Simulation summary

crystal	symmetry	system	functional	nearest-neighbor distance averaged over all atoms [Å]	geometric slab thickness excluding atomic radii [Å]	shortest interatomic distance d_min [Å]
MgPbSnS3	P3m1	(11-20) slab, 9.9 Å thick film	GGA-PBEsol	2.577	8.326	2.400
Ba2Cu2BiS5	C2/m	(010) surface, 4.0 Å film	r²SCAN	2.392	3.781	2.150
ZrBi	P4/nmm	(001) slab, 6.3 Å thick film	r²SCAN	3.044	4.178	3.044
TiPt	P4/mmm	(110) slab, 13.8 Å thick film	r²SCAN	2.745	12.21	2.688
Sr3PdP4	Immm	(010) surface, 13.6 Å film	r²SCAN	2.535	13.10	2.128
In5Te2SeS2	R-3m	(11-20) slab, 6.2 Å thick film	r²SCAN	2.758	4.653	2.590
Sc4Ir3Ag	R-3m	(11-20) slab, 6.8 Å thick film	r²SCAN	2.708	4.793	2.610
YCo4Sn2Ge4	I-42m	(001) slab, 4.2 Å thick film	r²SCAN	2.464	3.626	2.375